DFT results

Calculations on MgCd₂Zn₃O₆ (P3m1) with DFT (PBEsol) yield a bulk modulus of 121 GPa. Calculations on LiAsSe₂ (R3m) with DFT (r2SCAN) yield an E_f of -0.54 eV/atom.